Calculated properties

DFT-r2SCAN gives a nearest-neighbor $\mathrm{F_{i}}$–$\mathrm{B_{C}}$ pair in 4H-SiC (P6$_{3}$mc) (4H polytype, charge +2, Cs symmetry, atom: the defect's F, with 1 B and 2 Si as neighbours) a highest local vibrational mode (LVM) frequency with only this atom allowed to move of 652 1/cm, an Einstein wavenumber along the intermediate principal axis (all other atoms fixed) of 319 1/cm and a lowest vibrational wavenumber from the single-atom partial Hessian (all other atoms frozen) of 263 1/cm.